DFT results

r2SCAN+rVV10 predicts that Ra2Cu2PaSe5 (#12) has a formation energy per atom of -1.53 eV atom⁻¹.
r2SCAN+U+rVV10 predicts that K2MnBr4 (#11) has a distance to the convex hull of 34 meV per atom and a mass density of 3.24 g/cm³.
r2SCAN meta-GGA predicts that Hf2NiPd3 (P4mm) has a ρλ along the worst axis of 18.5 ×10⁻¹⁶ Ω m².
r2SCAN+rVV10 predicts that CrSeS (#160) has an avg. Bader charge (Cr) of 1.29 e, an avg. Bader charge (Se) of -0.54 e and an avg. Bader charge (S) of -0.75 e.
r2SCAN+rVV10 predicts that CsTiCl5 (Imm2) has an electron effective mass me* along the a direction of 5.4 m_0 and an electron effective mass along [001] of 33 m_0.
r2SCAN meta-GGA gives MnRh2Se4 (Fd-3m) a single-crystal elastic constant C11 of 124 GPa, a single-crystal elastic constant C12 of 68.6 GPa and a single-crystal elastic constant C44 of 37.0 GPa.
r2SCAN meta-GGA gives NaTiSe2 (R-3m) a cell volume per atom of 21.2 Å³ per atom.
r2SCAN meta-GGA predicts that CuAsO3 (#148) has an αs (opaque sample) of 80 %, a visible light transmittance of a 10 nm film of 67 %, a bandwidth of hyperbolic dispersion of 0.00 eV and a mean imaginary part of the interband dielectric function from 800 to 2500 nm of 3.6.
r2SCAN meta-GGA gives TlCeP2S6 (#14) a Vzz(Tl) of 4.90 ×10²¹ V/m² and an electric field gradient asymmetry η at the thallium nucleus of 0.24.
r2SCAN meta-GGA predicts that FeNi4Ir2 (#12) has an avg. Bader charge (Fe) of 0.72 e, an avg. Bader charge (Ni) of 0.11 e and an avg. Bader charge (Ir) of -0.58 e.
r2SCAN+rVV10 predicts that Rb2UTe3 (#12) has a distance to the convex hull of 6 meV per atom, an energy of cohesion of 3.74 eV atom⁻¹, a mass density of 5.44 g/cm³ and a formation energy with SOC of -1.203 eV atom⁻¹.
r2SCAN meta-GGA gives YRhSb2 (#129) a ρλ along the worst axis of 31.5 ×10⁻¹⁶ Ω m² and a current spin polarisation P of 20 %.
r2SCAN meta-GGA gives creedite (Ca3Al2(SO4)(OH)2F8·2H2O) a hole band mass in a direction inclined at 6° to [001] of 28 m_0.
r2SCAN meta-GGA gives Ba6Sr2RhAu (#225) a σ_abs/V for a small spherical nanoparticle in water at λ = 400–700 nm of 38 μm²/μm³ and a σ_abs/V for a small spherical nanoparticle in water at λ = 700–1350 nm of 9.0 μm²/μm³.
r2SCAN meta-GGA predicts that Na4Ag2AsP (Amm2) has an a-axis hole effective mass of 0.35 m_0, a hole effective mass along the b axis of 0.89 m_0 and a mh* along c of 1.4 m_0.
r2SCAN meta-GGA gives Ag3TaO4 (C2/c) a cell volume per atom of 15.5 Å³ per atom.